First-principles data

Formula	Case	Theory	Mean bond length from Ru to the ligand's phenolic O [Å]	Average Ru–N bond distance to the ligand ring [Å]	Mean bond length ⟨Ru–O_w⟩ [Å]	Number of solute–outer water hydrogen bonds with the solute as donor	Number of hydrogen bonds accepted from outer-sphere water molecules
aqueous-phase [Ru(C₉H₆NO)(H₂O)₄]2+	octahedral, doublet, ligand bound by 1 phenolic O and 1 ring N; ligand, in any protonation state: 8-hydroxyquinolinate	B3LYP-D4/C-PCM with 12 explicit outer waters	1.964	2.039	2.095	8	3